Within LAK on r2SCAN geometries, a Ga atom (neighbours O at 1.79, 1.85, 1.89 and 1.92 Å; nearest metal Zn at 2.82 Å; 4.07 Å from the defect) at an O vacancy holding one H (charge 0; as H on metal; the missing O was bonded to 1 In, 1 Ga and 1 Zn; nearest metals Zn at 1.7 Å, In at 2.0 Å, Ga at 2.4 Å, Ga at 3.4 Å and Ga at 3.6 Å) in amorphous InGaZnO4 (cooled at 3 K/ps) (remark: a learned potential made the glass; this form is never the stable one in HSE06) is found to have a s-channel spin population in the atom's projector augmented-wave sphere of 0.002 electrons, a p-projected spin density integrated over the atomic PAW sphere of 0.002 electrons and an atomic d spin population ρ$_{d}$ within the PAW radius of 0.001 electrons. the gas-phase reaction BMe2(NHEt) → BMe2 + NHEt was studied in PBE0-D3(BJ), where its r(B-N), leaving ligand, reactant geometry equals 1.399 angstrom, its total Wiberg-Mayer bond order to the leaving ligand equals 1.37, its k$_{rel}$ (relaxed force constant) of the bond undergoing dissociation equals 631 N/m, its atoms-in-molecules (AIM) charge on the leaving ligand in the reactant equals -0.72 e and its D$_{e}$ (frozen fragment geometries) equals 566 kJ mol⁻¹. the gas-phase reaction [Mo(NEtMe)4]2 → 2 Mo(NEtMe)4 was studied in PBE0-D3(BJ) (remark: not checked against measurements; the dimer is a loose pair), where its dissociation enthalpy ΔH at 298 K equals 28.7 kJ mol⁻¹ and its reaction entropy at 298 K and 1 bar equals 183 J/(mol K). Within GGA-PBEsol, the step along [001] on the (110) surface of MoSi2 (C11b structure, unreconstructed, one layer high, from the vicinal (210) surface with terraces 6.8 Å wide) (remark: the same calculation in r2SCAN+rVV10 missed its lab check) is found to have a ledge formation energy per edge repeat unit of 1346 meV and a step energy per unit length of 172.1 meV/Å. F⁻ formation from gaseous SF$_{3}$Br by electron-induced ion-pair dissociation, leaving SF$_{2}$Br⁺ was studied in ωB97M-V//ωB97X-D3(BJ) (remark: not checked against measurements), where its 0 K thermochemical threshold energy equals 8.39 eV. indium-doped wurtzite Al$_{0.67}$Sc$_{0.33}$N (8.33% of cation sites) (no applied stress, one SQS realization with cell contents Al$_{28}$Sc$_{16}$In$_{4}$N$_{48}$) was studied in r2SCAN+rVV10 (remark: this method missed its lab check), where its kt² equals 18.6 %. Within ωB97M-V//ωB97X-D3(BJ), gaseous TaF4(NHtBu) (name: (tert-butylamido)tetrafluorotantalum) is found to have a contribution of tantalum 5d atomic orbitals to the molecular orbital holding the excess electron in the relaxed anion of 72 %, a contribution of fluorine 2p atomic orbitals to the molecular orbital holding the excess electron in the relaxed anion of 13 %, an excess-electron orbital weight outside the occupied free-atom shells (relaxed anion) of 8 % and an rms radius of the added electron's orbital at the anion equilibrium geometry of 1.5 angstrom. O interstitial in 10:1:1 (In:Ga:Zn) amorphous In-Ga-Zn oxide (peroxide dumbbell when relaxed at charge 0, O–In 2.23/2.25 Å at one end, O–Zn 1.97 Å and O–In 2.26/2.41 Å at the other) was studied in r²SCAN (remark: a learned potential made the glass; not checked against measurements, and a related check on crystals missed; one site in one model), where its trap level E$_{t}$ − E$_{v}$ (0/2−) equals 0.75 eV.